First-principles data

With HSE06 hybrid DFT, we obtain for a Si atom (bonded to 3 O at 1.61 to 1.64 Å and 1 C at 1.90 Å; 2.4 Å from the defect's centre; 1.2 Å into the amorphous SiO2 from the interface at the C face (000-1) of 4H-SiC) at interstitial C (charge -1; spin moment 1 μB; 1.8 Å into the amorphous SiO2 from the interface at the C face (000-1) of 4H-SiC) in a stack of SiO2 on the polar faces of 4H-SiC (remark: one small model of the interface) an IAO partial charge on Si in the ground state of 1.65 e.

Calculations on a Si atom (bonded to 1 H at 1.50 Å, 1 O at 1.74 Å and 3 Si at 2.39 to 2.50 Å; bonded to the added H; 0.8 Å into the Si from the interface) at interstitial H (charge -1; at the interface) in a stack of SiO$_{2}$/Si(001) (model 2) with HSE06 hybrid DFT (remark: one small model of the interface) yield an IAO partial charge on Si in the ground state of 0.51 e.